DFT results

With r²SCAN, we obtain for berlinite-type GaPO₄ a magnetic moment of 0.00 Bohr magnetons per atom. With G0W0 with spin-orbit coupling, we obtain for YSc(PO₄)₂ [I4̄m2, No. 119] a calculated VBM–CBM gap of 7.72 eV. With r²SCAN, we obtain for Ba₃Lu₂O₆ [I4/mmm, No. 139] a D_calc of 7.15 g cm⁻³, an E_hull (compound itself excluded from the hull) of 20 meV atom⁻¹ and a cohesion energy of 6.13 eV atom⁻¹. Calculations on Cr₆O₁₁ [P1̄, No. 2] with r2SCANh yield a magnetic moment of 0.82 Bohr magnetons per atom.